{"compound": "H-terminated Si(001)-(2×1) under +1.5% in-plane strain", "system": "neutral Bi atom on Si's site, cell cross-section 2.44 nm² parallel to the surface", "method": "r2SCAN+rVV10", "remark": "this method missed its lab check", "ΔE_seg (L9 → L1, surface layer), <0 favourable [eV]": 0.26, "segregation energy from the ninth to the second atomic layer, negative if favourable [eV]": -0.29, "E_seg(9→3), inter-row site, negative = favourable [eV]": -0.24, "E_seg(9→3), site below a dimer row, negative = favourable [eV]": 0.10, "E_seg(9→4), inter-row site, negative = favourable [eV]": -0.18, "ΔE(9→4) under a dimer row, negative when favorable [eV]": 0.22}
{"compound": "hydrogen-terminated Si(001)-2×1 surface", "system": "neutral Ga atom on Si's site, calculated in a cell of 2.36 square nanometers", "method": "r2SCAN+rVV10", "remark": "this method missed its lab check; a state is metallic, and so sensitive to the k-mesh", "segregation energy from the ninth atomic layer to the top atomic layer (negative if favourable) [eV]": 0.18, "segregation energy from the ninth atomic layer to the second atomic layer, negative if favorable [eV]": 0.09, "E_seg (9th → 3rd atomic layer, between the dimer rows), negative when favorable [eV]": -0.12, "E_seg (9th → 3rd atomic layer, beneath a dimer row), negative when favorable [eV]": 0.21, "E_seg (9th → 4th atomic layer, between the dimer rows), negative when favorable [eV]": -0.06, "layer-9-to-layer-4 segregation energy at an under-row site, negative for favourable segregation [eV]": 0.15}
{"compound": "clean strained Ge(001)-(2×1), ε_∥ = −3.0%", "system": "neutral Te atom on Ge's site, cell cross-section 1.20 nm² parallel to the surface", "method": "HSE06-D3(BJ)//r2SCAN+rVV10", "remark": "r2SCAN+rVV10 missed its lab check; includes a rearrangement of the surface; may include the trapping of the dopant's carrier", "ΔE_seg (L9 → L1, surface layer), <0 favourable [eV]": -3.82, "ΔE(9→4) under a dimer row, negative when favorable [eV]": -1.20}